Calculated properties

CuNb$_2$ (P4/mmm, no. 123) | DFT (PBEsol) | ρ$_{calc}$: 7.887 g/cm3 | average nearest-neighbor distance ⟨d$_{NN}$⟩: 2.574 Å | unit-cell parameter a: 4.159 Å | cell parameter along the c axis: 3.036 Å | average Nb-site bond length (4 nearest neighbors): 2.574 Å